Simulation summary

Q: What does r²SCAN give for BaRhIn3Sn in Pmma?
A: The mass density is 7.45 g/cc, the decomposition energy ΔEd (compound minus competing phases) is 56 meV per atom, the cohesive energy Ec is 3.50 eV/atom and the density of states at the Fermi level is 0.31 per eV per atom.

Task: estimate the r²SCAN result for S4 Si1 Zn2 in I-42m.
Answer: mass density 3.29 g/cc, decomposition energy ΔEd (compound minus competing phases) 5 meV per atom and cohesive energy Ec 3.66 eV/atom

Task: estimate the r2SCAN+rVV10 result for the gadolinium sulfide Gd5S7 in C2/m.
Answer: mass density 5.99 g/cc, decomposition energy ΔEd (compound minus competing phases) 5 meV per atom, cohesive energy Ec 5.96 eV/atom and density of states at the Fermi level 0.14 per eV per atom

Q: What does r²SCAN give for ZrTi2Bi in P42/mmc?
A: The mass density is 8.07 g/cc, the decomposition energy ΔEd (compound minus competing phases) is 143 meV per atom, the cohesive energy Ec is 4.51 eV/atom and the density of states at the Fermi level is 1.06 per eV per atom.

Task: estimate the r²SCAN result for MnRhSb6 in C2/m.
Answer: mass density 7.08 g/cc, decomposition energy ΔEd (compound minus competing phases) 39 meV per atom, cohesive energy Ec 3.23 eV/atom and density of states at the Fermi level 0.30 per eV per atom

Task: estimate the r²SCAN result for ErNiSn intermetallic in Pnma.
Answer: mass density 9.70 g/cc, decomposition energy ΔEd (compound minus competing phases) -45 meV per atom and density of states at the Fermi level 0.50 per eV per atom

Task: estimate the rev-vdW-DF2 result for the scandium titanium nitride Sc3Ti2N4 in P-3m1.
Answer: mass density 4.51 g/cc, decomposition energy ΔEd (compound minus competing phases) 94 meV per atom and density of states at the Fermi level 0.57 per eV per atom

Q: What does r2SCAN+rVV10 give for the scandium selenide Sc2Se3 in Pnma?
A: The mass density is 4.82 g/cc, the decomposition energy ΔEd (compound minus competing phases) is 93 meV per atom and the cohesive energy Ec is 5.19 eV/atom.
Measurements on Sc2Se3 (Fddd) find a cohesive energy of 4.91 eV per atom (heats of formation). Measurements on Sc2Se3 (Sc2S3 type, orthorhombic, Fddd) find a density of 4.55 g/cm³ (298 K).

Task: estimate the r²SCAN result for Ge2 Mn1 Te4 in R-3m.
Answer: mass density 6.02 g/cc, decomposition energy ΔEd (compound minus competing phases) 13 meV per atom, cohesive energy Ec 3.07 eV/atom and density of states at the Fermi level 0.33 per eV per atom

Q: What does r²SCAN give for ordered Ta0.5Nb1.5GaC in P3m1?
A: The mass density is 8.99 g/cc, the decomposition energy ΔEd (compound minus competing phases) is 5 meV per atom, the cohesive energy Ec is 6.60 eV/atom and the density of states at the Fermi level is 0.42 per eV per atom.

Q: What does r²SCAN give for the lithium praseodymium sulfide Li3PrS3 in R-3?
A: The mass density is 2.93 g/cc and the decomposition energy ΔEd (compound minus competing phases) is 28 meV per atom.

Q: What does r2SCAN+rVV10 give for the potassium lithium arsenide KLi2As in Pmmn?
A: The mass density is 2.32 g/cc, the decomposition energy ΔEd (compound minus competing phases) is -13 meV per atom and the cohesive energy Ec is 2.52 eV/atom.